zirconium orthogermanate [No. 14], (010) face, t_film = 4.7 Å / WC / electron affinity 4.57 eV
GaAlP2 [P21/m], (001) surface, 19.3 Å film / r²SCAN+D4 / electron affinity 3.88 eV
RhSbSe4, ultrathin sheet / HSE06 / electron affinity 4.96 eV
BaCdBiF, (100) film, about 9 Å thick (on the ordered crystal's own axes), with Sb for the outermost Bi / HISS / electron affinity 2.01 eV
CaCl2-type platinum(IV) oxide, (110) face, t_film = 6.4 Å / HSE12 / electron affinity 6.81 eV
Cd5ZnSe6 [P31m], (10-10) surface, 6.4 Å film / r2SCAN / electron affinity 3.87 eV
K3OBr [No. 127], (100) face, t_film = 18.2 Å / BLYP / electron affinity 0.90 eV
Y2Ba2O5 [No. 12], (010) face, t_film = 4.3 Å / r2SCAN / electron affinity 0.75 eV